Computed values

When δ-K$_{3}$AlF$_{6}$ is calculated with AFQMC on cohesion (against r2SCAN), the correction by AFQMC to the cohesive energy is 0.02 eV per atom. We ran r2SCAN+rVV10 on the (100) surface of Li3In3Sn5 [P-42m] and found that its surface energy is 0.65 J/m². We ran r2SCAN on orthorhombic FeNiSi [Pnma, No. 62] and found that its volume is 11.1 Å³ per atom. When orthorhombic Li$_{3}$MnN$_{2}$ [Ibam, No. 72] (double counting: following, bands: r2scan, kelvin: 600) is calculated with r2SCAN+DMFT at 600 K, paramagnetic, the paramagnet's gap by DMFT is 0.0 eV, the lasting local moment by DMFT is 1.82 μB and the instantaneous local moment by DMFT is 2.51 μB. When monoclinic TiSi$_{2}$N$_{4}$ [P2$_{1}$/m, No. 11] is calculated with r2SCAN, the volume is 11.5 Å³ per atom. When Ti5MoAl2 [Amm2] is calculated with r2SCAN, the largest atomic moment is 1.00 μB, the magnetisation is 0.00 T, the size of the spin polarisation at Fermi level is 0.00 % and the lead of parallel spins over the best other order is -40.6 meV per magnetic atom. We ran r2SCAN on orthorhombic AgCuO [Cmme, No. 67] and found that its formation energy is -0.35 eV per atom. We ran r2SCAN+rVV10 on the (010) surface of BiAl3Te3 [Cm] and found that its surface energy is 0.69 J/m². When YSi5 [Immm] is calculated with r2SCAN, the density is 3.66 g/cm³, the energy above competing phases is 225 meV/atom, the cohesive energy is 4.67 eV/atom and the states at Fermi level is 0.36 per eV per atom. We ran r2SCAN on orthorhombic BaZn$_{3}$O$_{4}$ [Pmc2$_{1}$, No. 26] and found that its magnetic moment is 0.00 μB per atom. When HgSnTe4Tl2 [I-42m] is calculated with r2SCAN+rVV10, the shear modulus is 15 GPa and the Young's modulus is 37 GPa. We ran HSE06 on orthorhombic LiFeSiO$_{4}$ [C222$_{1}$, No. 20] and found that its calculated band gap is 4.50 eV.